Simulation summary

P63/mmc La(0001) on Fd-3m C(111) / r²SCAN+rVV10 / minimum atom–atom distance between film and substrate 2.32 Å